First-principles data

| compound | space group | system | method | remark | ionization potential (IP) [eV] | measured |
|---|---|---|---|---|---|---|
| SnGeSi (010) surface | #74 | H-terminated 4.2 Å slab | GGA-PBEsol | - | 4.17 | - |
| WMoS3Se | - | neutral selenium vacancy defect in a sheet, 36-site supercell | optB86b-vdW | doubtful | 6.00 | - |
| In2GaAs3 (100) surface | #36 | film thickness 8.2 Å | r2SCAN meta-GGA | - | 5.29 | - |
| CaP4 (010) surface | #14 | film thickness 10.3 Å | DFT-LDA | - | 4.64 | - |
| SrGeF | - | (11-20) film, ~8 Å thick, indexed on the ordered crystal's axes | BLYP | - | 2.69 | - |
| Cd2STe (010) surface | #26 | film thickness 15.0 Å | HSE06 hybrid DFT | - | 5.69 | - |
| Cs2RbMnO4 | Imm2 | (100) surface, 9.4 Å film | HSE06 hybrid DFT | - | 4.41 | - |
| CdHg4Te5 (100) surface | #44 | film thickness 6.9 Å | r2SCAN meta-GGA | doubtful: the cells may differ in a second way, such as a distortion that only some of them made, so their differences needn't come from the stated change | 5.15 | - |
| Na2HgSnSe4 (100) surface | #82 | film thickness 13.5 Å | GGA-PBEsol | - | 5.56 | - |
| Ba4As2O (100) surface | #107 | film thickness 5.1 Å | GGA-PBEsol | - | 2.24 | - |
| double perovskite LiLa2ReO6 (010) surface | - | film thickness 5.7 Å | r2SCAN meta-GGA | - | 4.92 | - |
| KCuCl2 | - | (11-20) film, ~10 Å thick, indexed on the ordered crystal's axes | vdW-DF2 | - | 5.74 | - |
| Mg3Hg2Se5 (100) surface | #119 | film thickness 4.3 Å | GGA-PBEsol | - | 5.61 | - |
| AgBr3 (11-20) surface | #166 | film thickness 12.5 Å | HSE06 hybrid DFT | - | 6.90 | - |
| ZnSe | R3m | (11-20) surface, 4.0 Å film | DFT-LDA | - | 6.03 | ZnSe (phase not stated): ionisation energy 6.82 eV (photothreshold) |
| Mg2Cd3S4Se (11-20) surface | #160 | film thickness 8.2 Å | r2SCAN meta-GGA | - | 6.29 | - |
| Mg2SeTe (10-10) surface | #166 | film thickness 10.4 Å | DFT-LDA | - | 4.32 | - |
| BiSeBr | P63mc | sheet, 4 layers | r2SCAN-L | doubtful | 6.57 | - |
| Cd2HgTe3 (010) surface | #44 | film thickness 6.9 Å | HSE06 hybrid DFT | - | 5.46 | - |
| RbNaTlBi (11-20) surface | #160 | film thickness 5.3 Å | HSE06 hybrid DFT | - | 2.63 | - |
| PbSnSSe (10-10) surface | #166 | film thickness 6.0 Å | r2SCAN meta-GGA | - | 4.97 | - |
| Ga3Al2P5 (010) surface | #44 | film thickness 9.6 Å | HSE06 hybrid DFT | - | 6.06 | - |
| Nb2Mo2S3Se5 | #8 | sheet, layer count 1 | HSE06+D3(BJ) | doubtful | 6.10 | - |
| AgSnInSe3 (110) surface | #63 | film thickness 11.3 Å | DFT-LDA | - | 5.58 | - |
| Al5P3As2 (100) surface | #5 | film thickness 13.2 Å | DFT-LDA | - | 5.27 | - |
| Bi2S2Te | #160 | sheet, number of layers: 2 | mTASK | doubtful | 6.43 | - |
| Ba2CdBi2 (100) surface | #36 | film thickness 5.0 Å | HSEsol | - | 3.04 | - |
| Pb4CdTe5 (100) surface | #12 | film thickness 3.9 Å | vdW-DF | - | 4.24 | - |
| CdHg3Te4 (11-20) surface | #160 | film thickness 9.2 Å | GGA-PBEsol | doubtful: the cells may differ in a second way, such as a distortion that only some of them made, so their differences needn't come from the stated change | 4.98 | - |
| BaCaTe4 (100) surface | #125 | film thickness 3.4 Å | HSE06 hybrid DFT | - | 5.00 | - |
| CrPS3Te | - | cobalt dopant on a chromium site in a sheet, site fraction 1/6 | GGA-PBEsol | - | 5.52 | - |
| MgZn4O5 (010) surface | #71 | film thickness 8.5 Å | r2SCAN+D3(BJ) | - | 5.11 | - |